DFT results

Within HSE06 on r²SCAN+rVV10 geometries, ferroelectric Pca21-phase HfO₂ with uncompensated V_O (1.56% of O sites) ((111) film at +2% biaxial strain, Hf32O63 cell, lowest unconstrained path found for polarization reversal in 32 formula units) (remark: the saddle is unconfirmed) is found to have a computed band gap (at the transition state) of 2.7 eV.

polar Pca2₁ orthorhombic HfO₂ (-1% biaxially strained (111) film, homogeneous polarization reversal along the T-phase path) was studied in HSE06 on r²SCAN+rVV10 geometries, where its computed band gap (at the transition state) equals 6.4 eV.

V/N co-substituted polar orthorhombic Hf₀.₅Zr₀.₅O₂, V at 12.5% of the cation sublattice and N at 6.25% of the anion sublattice (zero external stress, single Hf₁₄Zr₁₄V₄O₆₀N₄ SQS cell, concerted ferroelectric switching by O migration across the cation layers via Pbcm) was studied in HSE06 on r²SCAN+rVV10 geometries, where its computed band gap (at the transition state) equals 2.1 eV.

Within HSE06 on r²SCAN+rVV10 geometries, anatase TiO₂ with 4 Ti replaced by Sn in a supercell of 8 formula units (SQS, no configurational averaging, zero stress, space group: P2221) (remark: not checked against measurements) is found to have a computed band gap of 3.9 eV.

Within HSE06 on r²SCAN+rVV10 geometries, vacancy-compensated B-doped HfO₂ in the antipolar Pbca structure, 6.25% B on cation sites, 1.56% V_O on O sites (fully relaxed, single Hf₃₀B₂O₆₃ SQS) (remark: not checked against measurements) is found to have a computed band gap (counting any defect levels) of 5.5 eV.

single-layer SnSe with the SnS-type structure (biaxial strain of +4%, optimized from a polar starting geometry) was studied in PBEsol with spin-orbit coupling (remark: not checked against measurements), where its computed band gap equals 1.0 eV.

Within HSE06 on r²SCAN+rVV10 geometries, h-BN-like bulk GaN (layers kept flat) with 4.17% cation-site Mg and 4.17% anion-site O substitution (fully relaxed, single Ga₄₆Mg₂N₄₆O₂ SQS) (remark: this method missed its lab check) is found to have a computed band gap (counting any defect levels) of 2.7 eV.

Within r²SCAN+rVV10, an anatase-based superlattice with TiO₂ and GeO₂ layers parallel to the (001) plane (I4̄m2 phase, 1/1 cation-layer periodicity, no external stress) (remark: not checked against measurements) is found to have a computed band gap of 2.8 eV.

Within GGA-PBEsol, antipolar orthorhombic (Pbca) HfO2 with Al on 3.12% of the cation sites, Gd on 3.12% of the cation sites and compensating vacancies on 1.56% of the O sites (stress-free, one quasi-random Hf30AlGdO63 cell) (remark: not checked against measurements; 4f levels left out) is found to have a computed band gap (counting any defect levels) of 4.1 eV.

tetragonal (P42/nmc) HfO2 with Sn on 6.25% of the cation sites (stress-free, one quasi-random Hf30Sn2O64 cell) was studied in HSE (remark: not checked against measurements; the tetragonal cell is distorted, and is tetragonal only on average), where its computed band gap (counting any defect levels) equals 5.8 eV.

Within DFT-LDA, a 3-layer stack of GaS in AbbA BccB CbbC stacking (sites labeled bottom to top, uppercase for anions and lowercase for cations) (remark: not checked against measurements) is found to have a computed band gap of 1.7 eV.

magnesium-doped ZrO₂ in the polar Pca2_1 phase, Mg on 3.12% of cation sites with compensating V_O on 1.56% of O sites ((111)-oriented film at +1% biaxial strain, single Zr₃₁MgO₆₃ special quasirandom structure, lowest unconstrained polarization-switching path found for 32 formula units) was studied in HSE06 on r²SCAN+rVV10 geometries, where its computed band gap (at the transition state) equals 5.5 eV.

polar Pca2₁ ZrO₂ with cation-site fractions of 6.25% Ga and 6.25% Nb (fully relaxed, single Zr₂₈Ga₂Nb₂O₆₄ SQS) was studied in HSE06 on r²SCAN+rVV10 geometries (remark: not checked against measurements), where its computed band gap (counting any defect levels) equals 4.7 eV.

Within HSE06 on r²SCAN+rVV10 geometries, ZrO₂ with the monoclinic P21/c structure, Y acceptors on 12.5% of the cation sublattice, O-site vacancies (3.12%) providing charge compensation (fully relaxed, single Zr₂₈Y₄O₆₂ SQS) (remark: not checked against measurements) is found to have a computed band gap (counting any defect levels) of 5.1 eV.

HfO₂ with the monoclinic P21/c structure, Ca acceptors on 3.12% of the cation sublattice, O-site vacancies (1.56%) providing charge compensation (on a (111) polar-phase template at 0% epitaxial strain, in its own energetically favored orientation, one Hf₃₁CaO₆₃ quasirandom configuration) was studied in HSE06 on r²SCAN+rVV10 geometries (remark: not checked against measurements; the monoclinic phase is strongly distorted), where its computed band gap (counting any defect levels) equals 5.4 eV.

polar orthorhombic (Pca21) Hf0.5Zr0.5O2 ((001) film at 0% biaxial strain, one quasi-random Hf16Zr16O64 cell, lowest unconstrained path found for polarization reversal in 32 formula units) was studied in HSE06 on r²SCAN+rVV10 geometries, where its computed band gap (at the transition state) equals 5.8 eV.